Computed values

[r2SCAN+rVV10] Si(111) terminated with one H per outermost Si atom, etch step I2(g) → I (on its neighbour I) + I (on the site's own Ge), with the surface's Ge-I parted, which frees I2 (the first reaction of I2 near the Ge-Si back bond of (*Si)GeI3), surface area of 1.15 nm² per cell (remark: not checked against measurements): adsorption energy before reaction (negative if bound) = -0.57 eV, reaction energy (from the separated reactants to the product) = -0.55 eV
[RPBE//r2SCAN+rVV10] amorphous SiO2 with 4.1 OH per nm², etch step (*O)2SiF2 + MeOH(g) → (*O)SiF2(OCH3) + *OH (MeOH breaking the Si-O back bond; once the site has reacted with 1 HF), at the Si that starts bonded to F at 1.57, F at 1.58, O at 1.59 and O at 1.61 Å, whose 1.61 Å bond breaks, 1.45 nm² cell (remark: not checked against measurements; one patch of a glass that a learned potential made; one site of one small amorphous model; the surface is metastable, as it has a lower form): adsorption energy before reaction (negative if bound) = -0.38 eV, reaction energy (from the separated reactants to the product) = -0.04 eV